formula & symmetry & case & theory & remark & result \\
\hline
La3CuGeS7 & P6_3 & Al_Ge center, under the most favorable growth conditions for the defect & r²SCAN with HSE06 band edges & further charges may be stable & E_form at the VBM (q = +1) 0.76 eV; E_form at the VBM (q = 0) 0.32 eV; E_form at the VBM (q = -1) 0.74 eV \\
Ag2ZnSnTe4 & I-4 & Ag vacancy, site 2a at 0 0 0, in the growth that favours it most & r²SCAN+rVV10 with HSE06 band edges & - & E_form at the VBM (q = 0) 0.55 eV; E_form at the VBM (q = -1) 0.59 eV \\
Mg2ZnSe2S & Cmc2_1 & Al_Mg center, under the most favorable growth conditions for the defect & r²SCAN with HSE06 band edges & - & E_form at the VBM (q = +1) -2.07 eV; E_form at the VBM (q = -1) 4.83 eV \\
ordered Ga0.75Al0.25N & Pm & Al_Ga center, 1b site (0.0, 0.5, 0.5), under growth conditions most favorable to the defect & r²SCAN with HSE06 band edges & - & E_form at the VBM (q = 0) -0.09 eV \\
Sr6SnO8 & Fm-3m & Sn_Sr center, under the most favorable growth conditions for the defect & r²SCAN with HSE06 band edges & further charges may be stable & E_form at the VBM (q = +2) -3.83 eV; E_form at the VBM (q = +1) -0.79 eV; E_form at the VBM (q = 0) 1.39 eV \\
AgCuZnSnTe4 & I-4 & Sb on Sn's site, in the growth that favours it most & r²SCAN+rVV10 with HSE06 band edges & - & E_form at the VBM (q = +1) 0.54 eV; E_form at the VBM (q = 0) 0.68 eV; E_form at the VBM (q = -1) 1.24 eV \\
Na2Se3 & Pnma & O_Se center, 4c site (0.25, 0.25, 0.84), most favorable growth conditions for this defect & r²SCAN with HSE06 band edges & further charges may be stable & E_form at the VBM (q = +1) 0.85 eV; E_form at the VBM (q = 0) 1.11 eV \\
Zn2P2S6 & C2/m & H_i center, under the most favorable growth conditions for the defect & r²SCAN+rVV10 with HSE06 band edges & - & E_form at the VBM (q = +1) 0.02 eV; E_form at the VBM (q = 0) 2.31 eV; E_form at the VBM (q = -1) 3.34 eV \\